Calculations on a (110)-oriented slab of Au4Si (ca. 8 Å thick) with PBEsol yield an E_vac − EF of 4.59 eV. With r²SCAN+SOC, we obtain for a neutral platinum-site vacancy in orthorhombic Rh2Pt (Pnma) (24-atom supercell, Rh-rich conditions) (remark: doubtful: it includes the strain energy of another functional's geometry) a formation enthalpy of 1.71 eV. With HISS, we obtain for a neutral oxygen-site vacancy (next to 1 Cd and 5 Mg) in orthorhombic ordered Mg0.375Cd0.5Zn0.125O (Pmm2) (calculated in a cell of 32 atoms) a theoretical max. energy gap near EF of 1.168 eV and a theoretical energy of the lowest unoccupied state relative to the highest occupied state of 1.168 eV. Calculations on silicon-site lead (next to 2 Ge and 2 Si) in orthorhombic ordered Si0.5Ge0.25Sn0.25 (I212121) (1 out of 16) with HSE12+SOC yield a theoretical max. energy gap near EF of 0.800 eV and a theoretical energy of the lowest unoccupied state relative to the highest occupied state of 0.800 eV. With HISS, we obtain for a neutral V vacancy (site 5 of 5) in V12CuGe3 (Pmmm) (32-atom cell) a D(E) averaged from about 0.4 eV below to about 0.4 eV above EF of 0.685 states/eV per atom. With HISS, we obtain for the (101) tetragonal Nb5IrRh4 surface (P4/mmm) (11.2 Å thin film) an E_vac − EF of 4.00 eV. Calculations on tetragonal Hf3TaMn2Au18 (I4mm) with PET-OMat-S (machine-learned potential) yield a mean atomic volume of 18.2 Å3/atom. With PBEsol, we obtain for the (100) tetragonal Fe7Ir surface (I4/mmm) (6.0 Å thin film) a theoretical band gap of 0.00 eV. Calculations on a neutral lithium interstitial defect in orthorhombic ordered Si0.5Sn0.5 (Fmmm) (48-atom supercell, Si-rich conditions) with r2SCAN yield a formation enthalpy of -0.27 eV. Calculations on the (10-10) trigonal YScSb2 surface (P-3m1) (14.5 Å thin film) with r²SCAN+SOC yield an E_vac − EF of 4.65 eV. With r2SCAN, we obtain for neutral antisite tellurium on the selenium sublattice in a sheet of ordered InTe0.5Se0.5 (36 atoms per supercell, pure elements as reference) a formation enthalpy of 0.30 eV. Calculations on the (001) orthorhombic Sc3MnC3 surface (Cmcm) (7.0 Å thin film) with HSE06 yield an E_vac − EF of 3.56 eV. Calculations on the (001) orthorhombic LaIrGe2 surface (Cmcm) (6.6 Å thin film) with r2SCAN yield a surface energy σ of 1.14 J m⁻². With HSE06+BSE, we obtain for tetragonal hafnium germanate (HfGeO4) (P4/nbm) a lowest direct exciton binding energy of 0.762 eV, a photon energy of the first optically allowed exciton resonance of 5.146 eV, a lowest photon energy hν with α ≥ 10 μm⁻¹ of 4.995 eV, a reflectance R at λ = 589 nm of 12.97 % and a RI at 589 nm of 2.126. Calculations on a neutral gold-site vacancy (site 4 of 7) in triclinic Pt2Au13 (P-1) (calculated in a cell of 30 atoms) with r2SCAN yield an average outward breathing displacement of the defect's nearest neighbours of -0.056 Å and a maximum displacement of a host atom from its unrelaxed position of 0.129 Å. With rVV10, we obtain for Zr2TiPdTe8 (Pm) a D(E) averaged from about 0.4 eV below to about 0.4 eV above EF of 0.528 states/eV per atom.